{"formula": "Ti4ZnGaN2", "sg": "P-6m2, hexagonal", "xc": "DFT (r2SCAN)", "ħω_p [eV]": 2.48, "rms band velocity at the Fermi level [×10⁵ m/s]": 2.72, "figure of merit ρ_0λ [×10⁻¹⁶ Ω m²]": 23.4, "lowest plasma frequency ω_p [eV]": 1.98, "largest principal value of ω_p [eV]": 2.69, "resistivity × MFP along the best axis [×10⁻¹⁶ Ω m²]": 21.6}